glassy In$_{2}$O$_{3}$, O atom (bonded to 4 In; 1.75 Å from the defect) at interstitial H (charge -1; as a hydroxyl; nearest metals In at 2.3 Å, In at 2.6 Å, In at 2.7 Å, In at 2.9 Å and In at 3.0 Å) by LAK on r2SCAN geometries (remark: such values missed their lab check; a learned potential made the glass; metals trap two of the electrons, and in HSE06 such forms are almost never as stable as charge +1; includes a lasting rearrangement of the glass) → ¹⁷O quadrupolar coupling constant C_Q -2.05 MHz
β-Si$_{3}$N$_{4}$(0001) with 6.0 F and 6.0 NH per nm², surface F atom (bonded to Al of the adsorbate; accepting an H bond from N; 1.5 Å above the adsorbate-free surface's top heavy atom) beside reacted AlEt3 (split into C4H10AlF (with F from the slab, on F) and C2H5 (on Si)), θ = 0.67 nm⁻² by r2SCAN+rVV10 (remark: other products may be lower) → interatomic distance of the F-Al bond (substrate to adsorbate) 1.68 Å, acceptor···H separation in the H bond accepted from N–H 2.03 Å
SiH3 adsorbed on Si-terminated tetragonal WSi2(112) precovered with 7.2 Si per nm², 1.24 nm² cell by RPBE//rev-vdW-DF2 (remark: the same calculation in rev-vdW-DF2 missed its lab check on clean surfaces; the surface itself rearranges; an adsorbed state may be short-lived) → change in adsorption energy relative to the clean surface (positive = weaker binding) 0.23 eV
gas-phase dissociative electron attachment e⁻ + MoO2H(iPr-amd) → MoO2(iPr-amd) + H⁻, iPr-amd: N,N'-diisopropylacetamidinato by PBE0-D3(BJ)//ωB97X-D3(BJ) (remark: not checked against measurements) → reaction threshold energy from thermochemistry at 0 K 1.74 eV
tetragonal (P42/nmc) ZrO$_{2}$:Y with Y at a cation-site fraction of 12.5% and compensating V_O at an O-site fraction of 3.12%, 0% biaxial strain relative to the polar phase's (001) plane, lowest-energy orientation for this phase, one Zr$_{28}$Y$_{4}$O$_{62}$ SQS cell by r2SCAN+rVV10 (remark: not checked against measurements; the tetragonal cell is distorted, and is tetragonal only on average) → orientationally averaged ε$_{∞}$ 4.91
one Al adatom on unsupported puckered single-layer GeSe by rev-vdW-DF2 (remark: the same atoms are lower as another defect; its spin or shape changed in this method; not checked against measurements) → E$_{form}$ (neutral, fcc Al reference) 1.68 eV
vapor-phase conversion of NbBr$_{5}$ and SiH(CH$_{3}$)$_{3}$ into NbHBr$_{4}$ and SiBr(CH$_{3}$)$_{3}$ by exchange of ligands by PBE0-D3(BJ)//ωB97X-D3(BJ) (remark: not checked against measurements) → activation enthalpy at 298 K relative to the separated reactants on the singlet surface 28.1 kJ mol⁻¹
reaction Ni(Me-amd)* → Ni* + Me-amd* on Al-terminated Ni2Al3(10-11), Me-amd: N,N'-dimethylacetamidinate by rev-vdW-DF2 (remark: this method missed its lab check) → intrinsic activation energy of the surface step, from the adsorbed reactant 0.57 eV
amorphous indium-zinc oxide (5:1 In:Zn), Zn atom (bonded to 5 O; 3.18 Å from the defect) at an O vacancy (charge +2; the missing O was bonded to 3 In and 1 Zn; nearest metals Zn at 1.3 Å, In at 2.3 Å, In at 2.4 Å, In at 2.9 Å and Zn at 3.2 Å) by LAK on r2SCAN geometries (remark: such values missed their lab check; a learned potential made the glass; includes a lasting rearrangement of the glass) → zinc-67 quadrupolar coupling C_Q 13.5 MHz
pristine α-Al$_{2}$O$_{3}$(1$\bar{1}$02), ordered monolayer of the amine C12H27N (R-NH2 → RNH2*, R = dodecyl), 1-molecule cell, 4.11 molecules/nm² by BEEF-vdW on rev-vdW-DF2 geometries (remark: this kind of calculation missed its lab check; such changes were mostly too negative) → work function change upon coating (vacuum level shift, no band bending) -2.17 eV
amorphous gallium-zinc oxide (1:1 Ga:Zn), O atom (neighbours Ga at 1.83 Å (which has 4 O), Ga at 1.88 Å (4 O), Ga at 2.11 Å (5 O)), defect-free, melt-quenched sample 7, broadened by 1 eV, energy scale aligned to the experimental peak of ZnO by r2SCAN with half a core hole (remark: such values missed their lab check; a learned potential made the glass) → X-ray absorption onset E$_{onset}$ at the O K edge (0.25 Mb criterion) 532.60 eV, O K-edge XAS centroid (528–548 eV) 539.00 eV, O K-edge XANES peak energy (peak 1 of 3) 535.7 eV, energy of the 2nd of 3 peaks in the O K-edge XANES 540.4 eV, hν at O K-edge XAS peak 3 of 3 545.4 eV
amorphous gallium-zinc oxide (1:5 Ga:Zn), O atom (neighbours Ga at 1.83 Å (which has 4 O), Zn at 2.04 Å (4 O), Zn at 2.08 Å (4 O), Zn at 2.23 Å (5 O); 3.88 Å from the defect) at an O vacancy (charge +2; the missing O was bonded to 4 Zn; nearest metals Zn at 1.6 Å, Zn at 1.9 Å, Zn at 2.2 Å, Zn at 2.5 Å and Zn at 3.1 Å) by LAK on r2SCAN geometries (remark: such values missed their lab check; a learned potential made the glass; includes a lasting rearrangement of the glass; the sign means little, as η is near 1) → ¹⁷O quadrupolar coupling constant C_Q 2.60 MHz, asymmetry η$_{Q}$ of the quadrupole coupling tensor 0.99